Calculated properties

triclinic Bi₂La₄O₉ (space group P1) / DFT-HSE06 / calculated least direct gap 3.83 eV / calculated band gap with spin-orbit coupling 3.47 eV